First-principles data

compound  space group  case  theory  remark  result
GeSiCSn  #6  substitutional B impurity at the C site (B_C) (next to 3 Si and 1 Sn), 8.33% B  GGA-PBE  -  density of states within about 0.4 eV of the Fermi level 0.085 states/eV per atom
TaWMoN3  R3  -  MS2  -  density of states within about 0.4 eV of the Fermi level 0.473 states/eV per atom
WSi3C4  #215  -  GGA-PBE  -  density of states within about 0.4 eV of the Fermi level 0.513 states/eV per atom; highest zone-centre vibration of the computed cell 807.7 cm⁻¹; energy of mixing from SiC and WC in the F-43m structure 317.4 meV/atom
HfTaC2  #166  substitutional W impurity at the Ta site (W_Ta), 14.3% W  optB88-vdW  -  density of states within about 0.4 eV of the Fermi level 0.286 states/eV per atom
Fe2Pt3Ni3  #25  neutral antisite Pt on the Fe sublattice (Pt_Fe) (site 2 of 2), 32-atom cell  r²SCAN+rVV10  -  density of states within about 0.4 eV of the Fermi level 0.638 states/eV per atom; spin polarisation near the Fermi level -49.95 %; net spin moment of the cell 36.82 μB; largest spin moment on one atom 3.350 μB
Cr3Si (trichromium silicide)  #223  substitutional As impurity at the Si site (As_Si), 12.5% As  GGA-PBE  -  density of states within about 0.4 eV of the Fermi level 0.728 states/eV per atom
TaMoC2  P-6m2  neutral Mo vacancy, 36-atom cell  r2SCAN meta-GGA  -  density of states within about 0.4 eV of the Fermi level 0.424 states/eV per atom
TaNb3N4  Imm2  -  optB88-vdW  -  density of states within about 0.4 eV of the Fermi level 0.194 states/eV per atom
Sr2ZrNbO6  #83  -  GGA-PBEsol  -  density of states within about 0.4 eV of the Fermi level 0.226 states/eV per atom
NbMoAlC  P-6m2  Cd substituting for Al (next to 6 Al and 6 Nb), 12.5% Cd  GGA-PBE  -  density of states within about 0.4 eV of the Fermi level 0.487 states/eV per atom
TaWS2Se2  #187  -  PBE+D3(BJ)  -  density of states within about 0.4 eV of the Fermi level 0.362 states/eV per atom
NbWS3Se  #8  -  r²SCAN+D3(BJ)  doubtful  density of states within about 0.4 eV of the Fermi level 0.402 states/eV per atom